Task: estimate the rev-vdW-DF2//r2SCAN+rVV10 result for the reaction In* + 3 F* + 3 Sn(acac)2(g) → In vacancy + In(acac)3(g) + 3 SnF(acac)(g) at a top In atom (originally bonded to 3 O and 3 F) on bixbyite-structure In2O3(111) fluorinated to 3.4 F per nm² (cell area 1.78 nm²) (remark: r2SCAN+rVV10 missed its lab check on which materials etch).
Answer: overall reaction energy, normalized per atom removed 3.49 eV

Q: What does r2SCAN+rVV10 give for wurtzite Al0.75Sc0.25N in which Hf replaces 2.08% of the cations and C replaces 2.08% of the anions (fully relaxed Al35Sc12HfCN47 supercell, one special quasi-random structure) (remark: this method missed its lab check)?
A: The kt^2 is 18.1 %.

Task: estimate the r²SCAN result for In-doped wurtzite AlN with In on 16.7% of cation sites ((0001) epitaxial film, -3% biaxial strain, alloy modeled by one Al40In8N48 SQS, polarization reversal of 48 formula units along the lowest path found without constraints) (remark: not checked against measurements).
Answer: polarization reversal barrier 103.5 meV per formula unit

Task: estimate the HSE06 ΔSCF on r2SCAN geometries result for a phosphorus-on-indium antisite defect (P_In) in zinc-blende indium monophosphide (space group F-43m, No. 216) (charge 0, atom: In with 4 P at 2.52 to 2.58 Å, 4.1 Å from the defect) (remark: such values missed their lab check, which had only other elements; one k-point can split like atoms by about 0.3 eV).
Answer: ΔEB(In 3d) relative to the perfect crystal -0.26 eV

Q: What does binary-encounter-Bethe (BEB) theory on Hartree-Fock orbitals with an ωB97M-V threshold give for gaseous AlCl2(NHtBu) (name: (tert-butylamido)dichloroaluminium) (remark: not checked against measurements)?
A: The σ_max (total electron-impact ionization) is 20.9 Å² and the electron energy at which the ionization cross section peaks is 74 eV.

Task: estimate the HSE06 (partly with r2SCAN force constants) + T-matrix and Boltzmann transport result for zinc substituting for silicon (Zn_Si) in 4H-carborundum (4H polytype, 1×10²⁰ cm⁻³ neutral defects on hexagonal Si sites, 2 unpaired electrons each, orientational average) (remark: the same calculation in r2SCAN missed its lab check; leaves out scattering by the defect's spin or reorientation; rough, as its electronic state depends on the k-points).
Answer: LTC at 300 K with the defect modelled solely by its mass difference ΔM 265 W m⁻¹ K⁻¹ and lattice thermal conductivity at 300 K with defect scattering from force-constant changes only 208 W m⁻¹ K⁻¹

Q: What does r2SCAN (VASP) give for Li2AuGa (space group F-43m, No. 216) (remark: not checked against measurements)?
A: The combined area of the spin-up and spin-down Fermi surfaces is 34.0 Å⁻², the ⟨vF⟩ is 11.3 ×10⁵ m/s and the DOS at EF is 0.285 states/(eV atom).

Q: What does HSE06 on r2SCAN geometries give for an O atom (bonded to 2 In, 1 Ga and 1 Zn; 3.55 Å from the defect) at interstitial H (charge -1; as a hydroxyl; nearest metals Ga at 2.4 Å, Zn at 2.6 Å, Ga at 2.6 Å, In at 2.7 Å and In at 2.9 Å) in amorphous InGaZnO4 cooled from the melt at 3 K/ps (remark: such values missed their lab check; a learned potential made the glass; metals trap two of the electrons, and in HSE06 such forms are almost never as stable as charge +1; includes a lasting rearrangement of the glass)?
A: The ¹⁷O quadrupole coupling constant (C_Q) is -1.70 MHz.

Q: What does r2SCAN+rVV10//rev-vdW-DF2 give for NO* dissociation to N* and O* on the Co(0001) surface (remark: not checked against measurements)?
A: The ΔrE for separately adsorbed species is -1.59 eV.

Task: estimate the TASK on r2SCAN geometries result for β-Ga2O3:Al (C2/m, [Al] = 9.5×10²⁰ cm⁻³, on 2.5% of Ga sites) (r2SCAN cell dimensions of the dopant-free crystal, periodic neutral dopants on 6-coordinate sites with O ligands, local point group m, spin-orbit effects excluded) (remark: not checked against measurements; another form is close in energy, and other methods may prefer it).
Answer: Ω_cell × rms electron–dopant matrix element Mkk′ for k and k′ 0.67 Å⁻¹ apart at 1.19 eV from the band edge 30 eV Å³

Task: estimate the transition-state theory with Eckart tunneling on ωB97M-V//ωB97X-D3(BJ) result for the gas-phase reaction Ru(EtCp)(dmpd) + Si(OH)4 → Ru(OSi(OH)3)(dmpd) + EtCpH (second reactant: a molecular model of a silanol, in a model with no Si-H; surface modeled: silica; EtCpH: 1-ethylcyclopentadiene, dmpd: 2,4-dimethylpentadienyl) (remark: not checked against measurements; part of the path wasn't followed, so the barrier may be higher).
Answer: log10 k at 100 °C (high-pressure limit, k in cm³ molecule⁻¹ s⁻¹) -37.5, log10 k at 200 °C (high-pressure limit, k in cm³ molecule⁻¹ s⁻¹) -33.0, log10 k at 300 °C (high-pressure limit, k in cm³ molecule⁻¹ s⁻¹) -30.0 and log10 k at 400 °C (high-pressure limit, k in cm³ molecule⁻¹ s⁻¹) -27.9

Task: estimate the G₀W₀@r2SCAN + r2SCAN+rVV10 relaxation energies result for the cobalt interstitial (Co_i) in GeAsSe (space group Pnna, No. 52) (remark: a lower state may be missing; less sure for a partly filled d or f shell; a charge may not be stable; not converged with the cell's size; not checked against measurements).
Answer: trap level Et − Ev (0/-1) 1.90 eV

Task: estimate the r²SCAN result for T1-pentamolybdenum trisilicide (DFT-r2SCAN optimised crystal structure).
Answer: ⟨vF⟩ 3.82 ×10⁵ m/s

Task: estimate the r²SCAN result for B segregated to the coincidence interface between Ir(111) and Ti(0001) (lowest-energy interstitial site, 1 solute atom per 1.02 nm², 16:13 surface-cell match, 13.9° rotation, Ti strains of 2.7% and 2.7%) (remark: not checked against measurements; an idealized interface, with no sites tried inside the Ti; the interface's composition is only metastable).
Answer: solute trapping energy relative to an interstitial site in bulk Ir, negative if trapped -1.40 eV

Q: What does scalar-relativistic LDA give for an isolated pair of neutral Mg and Sr atoms (lowest electronic state found, relative to the separate atoms) (remark: not checked against measurements)?
A: The pair potential V(r) at r = 3 Å is 0.267 eV, the pair potential V(r) at r = 3.25 Å is -0.038 eV, the pair potential V(r) at r = 3.5 Å is -0.181 eV and the pair potential V(r) at r = 3.75 Å is -0.232 eV.

Q: What does optB88-vdW//rev-vdW-DF2 give for the decomposition of surface-bound SiH2Br2 to surface-bound SiHBr2 and hydrogen adatom on Mo(111) (remark: the same calculation in rev-vdW-DF2 missed its lab check; it probably has a faster way to split; the saddle is mainly another motion than the bond's breaking; further bonds break past the saddle)?
A: The activation energy (Ea) relative to the adsorbed reactant state is 0.03 eV and the apparent activation barrier, referenced to the gas-phase reactant is -0.91 eV.

Q: What does rev-vdW-DF2 give for free-standing MoSi2N4 monolayer with Re at the Mo site (remark: a shallow level, mostly set by the cell's size; depends on the cell's size; such values missed their lab check)?
A: The trap level Et − Ev (+1/0) is 1.32 eV, the trap depth Ec − Et (+1/0) is 0.45 eV and the vacuum-aligned ε(+1/0) is -4.26 eV.

Q: What does RPBE on rescaled r2SCAN geometries give for O_i diffusion in Ti2AlC (space group P63/mmc, No. 194) (remark: not checked against measurements; reaching this path from the most stable site may cost more)?
A: The migration energy for three-dimensional diffusion excluding zero-point energy is 4.11 eV and the Em for 3D diffusion (incl. r2SCAN ZPE) is 4.12 eV.

Q: What does ωB97M-V//PBE0-D3(BJ) give for the gas-phase reaction Ti(vinyl)(OMe)3 → TiH(OMe)3 + C2H2 (remark: not checked against measurements)?
A: The single-step barrier height in enthalpy at 298 K is 201.3 kJ mol⁻¹, the Gibbs free energy of activation at 298 K and 1 bar (one step) is 204 kJ mol⁻¹, the Gibbs free energy of activation at 500 K and 1 bar (one step) is 204 kJ mol⁻¹ and the Gibbs free energy of activation at 700 K and 1 bar (one step) is 202 kJ mol⁻¹.

Task: estimate the transition-state theory on rev-vdW-DF2//r2SCAN+rVV10 result for the reaction AlMe2(OiPr) → C5H12AlO* + H* (by C-H scission; AlMe2(OiPr) = isopropoxodimethylaluminium) at a full inhibitor layer of butanethiol (bound by BuSH → C4H9S* + ½ H2; 6.1 per nm²) on bare Cu(111) (1.48 nm² cell, gas at 10 Pa) (remark: not checked against measurements; a surface atom is drawn up, over an unknown barrier; from a constrained structure, not a true saddle; with estimated vibrations).
Answer: Arrhenius activation energy for reaction from the adsorbed state (250 °C) 2.96 eV, log10 of the surface reaction rate constant relative to the adsorbed state, k in s⁻¹, T = 250 °C -16.4 and log10 of the reaction probability per impingement at T = 250 °C -31.8

Task: estimate the DD-RSH-CAM + a hydrogenic model with r2SCAN's band mass result for carbon substituting for zinc (C_Zn) in inverse spinel dizinc stannate (space group P4122, No. 91) (4a site, CN = 6 (O), d_avg = 2.13 Å) (remark: a lower state may be missing; the host's gap may be too wide).
Answer: trap level Et − Ev (+2/+1) 4.67 eV, trap depth Ec − Et (+2/+1) 0.11 eV, trap level Et − Ev (+1/0) 4.75 eV and trap depth Ec − Et (+1/0) 0.03 eV

Q: What does PBE0-D3(BJ) on r2SCAN+rVV10 geometries give for the reaction Mg-O + H2O → Mg-OH + H-O of one molecule with one Mg-O bond in non-crystalline MgAl2O4 (at one typical 2.2 Å bond of the attacked MgO5 unit, leaving-group O attached to 2 Al and 2 Mg, its other bonds at 90°, 95° and 106° to this one) (remark: not checked against measurements; a learned potential made the glass; other bonds change too; the search is unsure in glasses with a metal)?
A: The relative energy ΔE of the reactant complex (free gas + empty glass = 0) is 0.83 eV.

Q: What does r2SCAN+rVV10 give for a short-circuited Pt(001)/PbTiO3(001)/Pt(001) capacitor with a tetragonal P4mm film (13 cation planes thick, ending in TiO2, fcc Pt strained to fit the film, abrupt single-domain model, planes counted from the interface that the polarization points away from) (remark: not checked against measurements)?
A: The Fermi-level density of states of cation layer 13 is 0.25 per eV per cation.

Q: What does transition-state theory on r2SCAN+rVV10 give for a lone Mo adatom on TiN(111) with O filling all the sites that the next N layer would occupy (remark: this method missed its lab check on barriers; an idealized termination)?
A: The hopping rate per path in the easiest direction at 25 °C is 0.027 s⁻¹, the hopping rate per path in the easiest direction at 100 °C is 24 s⁻¹, the hopping rate per path in the easiest direction at 250 °C is 55000 s⁻¹ and the hopping rate per path in the easiest direction at 400 °C is 4e+06 s⁻¹.